Calculated properties

We ran r2SCAN on r2SCAN+rVV10 geometries on a surface Si atom (bonded to 2 Si and 2 Ti, and to O of the adsorbate; 0.1 Å below the adsorbate-free surface's top heavy atom) beside reacted O2 (split into 2 × O (on Si and Ti)) on clean C54 TiSi2(001) surface (adsorption density 0.64 nm⁻²) (remark: the thin slab distorts; the surface is metastable, as it has a lower form; other products may be lower) and found that its ground-state Bader charge of Si is 0.32 e and its net Bader charge of the core-ionized silicon atom, core-hole charge included is -0.33 e. When an O atom (neighbours Zn at 1.90 Å (which has 4 O), Zn at 2.01 Å (4 O), Zn at 2.06 Å (5 O), In at 2.14 Å (5 O); 5.07 Å from the defect) at interstitial H (charge 0; as H on metal; nearest metals Zn at 1.7 Å, Zn at 1.7 Å, Zn at 2.8 Å, Zn at 3.0 Å and Zn at 3.1 Å) in amorphous mixed oxide of indium, gallium and zinc in the atomic proportions 1:3:6 is calculated with LAK on r2SCAN geometries (remark: a learned potential made the glass; the structure isn't a minimum in HSE06; this form is never the stable one in HSE06), the Fermi contact coupling A_iso of ¹⁷O is -17.7 MHz, the smallest-magnitude ¹⁷O A-tensor principal component is -1.4 MHz, the ¹⁷O hyperfine tensor eigenvalue of second-largest magnitude is -1.6 MHz and the largest-magnitude principal value of the ¹⁷O hyperfine tensor is -49.9 MHz. We ran r2SCAN+rVV10 on tetragonal P42/nmc HfO2 with C substituting 3.12% of the cations (no applied stress, one SQS realization with cell contents Hf31CO64) (remark: the tetragonal cell is distorted, and is tetragonal only on average) and found that its Z*(C), mean is 2.68 e, its Z*(Hf), mean is 5.21 e and its Z*(O), mean is -2.56 e. When the gas-phase reaction Ta(CH3)3Cl2 → Ta(CH2)(CH3)Cl2 + CH4 is calculated with transition-state theory on CCSD(T)//PBE0-D3(BJ) with Lindemann falloff (remark: the same calculation in ωB97M-V missed its lab check on main-group rates), the log₁₀ of the unimolecular rate constant k_uni (s⁻¹) at 300 °C in 100 Pa of N2 is -0.4. We ran LAK + Landauer transport on the Cu/C/Cu sandwich with fcc (111) leads and an C coverage of 3 atoms/nm² (stack order bottom → top, close-packed atomic rows parallel, both electrodes aligned) (remark: the same calculation in r2SCAN missed its lab check on sharp joins of pure metals; an idealized interface) and found that its area-normalized resistance is 0.311 fΩ m², its mean electron reflectance is 25.8 % and its specific Landauer conductance (per unit area) is 0.8291 ×10¹⁵ S/m². We ran rev-vdW-DF2 on the reaction Ru(chd)(CO)3* → Ru(CO)3* + chd* on Ru(10-11) (chd: 1,3-cyclohexadiene) (remark: this method missed its lab check; the saddle has no imaginary mode on a rigid slab; the barrier may be too low, as DFT didn't follow the whole path; an earlier saddle may be higher) and found that its intrinsic activation energy of the surface step, from the adsorbed reactant is 0.28 eV and its transition-state energy referenced to the vapour-phase reactant is -4.20 eV. We ran LAK on r2SCAN geometries on an O atom (bonded to 2 Ga and 1 Zn; 3.16 Å from the defect) at interstitial H (charge -1; as H on metal; nearest metals Zn at 1.7 Å, Zn at 1.8 Å, Zn at 2.9 Å, In at 3.0 Å and Ga at 3.6 Å) in low-density a-InGaZnO4 model with ρ = 5.24 g·cm⁻³ (remark: such values missed their lab check; a learned potential made the glass; usually not the lowest form at this charge; includes a lasting rearrangement of the glass) and found that its C_Q (e²qQ/h) of ¹⁷O is 4.85 MHz. We ran LDA on polar orthorhombic (Pca21) Hf0.5Zr0.5O2 (stress-free, one quasi-random Hf16Zr16O64 cell) (remark: not checked against measurements) and found that its mean high-frequency relative permittivity is 5.33. When CO adsorbed on θ-TaN(0001) whose next N layer is fully replaced by NH (intact molecule, surface coverage 1.12 nm^-2) is calculated with r2SCAN+rVV10 (remark: not checked against measurements; an idealized termination; a bond of the surface opens), the binding energy to the surface (negative if bound) is -0.97 eV. When a surface Ni atom (bonded to 4 Si, and to 2 C of the adsorbate; 0.2 Å above the adsorbate-free surface's top heavy atom) beside intact adsorbed acetylacetone (enol) on clean (010)-oriented NiSi surface (Pnma convention, b shorter than a and c) (adsorption density 0.89 nm⁻²) is calculated with RPBE ΔSCF on r2SCAN+rVV10 geometries (remark: its lab check passed, but had no case like this; the thin slab distorts; the surface is metastable, as it has a lower form; its calibration, in a metal, may not carry over), the binding energy of the Ni 2p3/2 photoemission line (zero at the Fermi level, calibrated using one measured line) is 852.99 eV. When N-decorated O vacancy near the interface of amorphous HfO2 on amorphous InGaZn4O7 (a-InGaZn4O7 side of interface 2, d = 0.9 Å) is calculated with HSE06 (remark: one site in one model; a nearby site is lower; a lower state of another sort isn't counted; a lower structure may be missing; includes a wider rearrangement of the stack; not checked against measurements), the nitrogen binding energy (positive when bound, relative to the free atom) for a charge-conserving reaction at q = +2 is 5.14 eV, the energy required to remove the N atom to a free atom, with the Fermi level at the VBM of amorphous InGaZn4O7 is 9.70 eV and the nitrogen binding energy (positive when bound, relative to the free atom) for a midgap Fermi level in amorphous InGaZn4O7 is 7.22 eV. We ran RPBE//rev-vdW-DF2 on the reaction Mo((CH3)3CN)2(N(CH3)2)2* → Mo(CH3C(CH2)(CH3)N)((CH3)3CN)(N(CH3)2)2* + H* on Mo(321) precovered with 5.4 Al per nm² (simulation cell of 1.67 nm² in the surface plane) (remark: the clean surface was searched harder than the layer) and found that its ΔEa,app (covered − clean), with gas-phase reference states is 1.75 eV.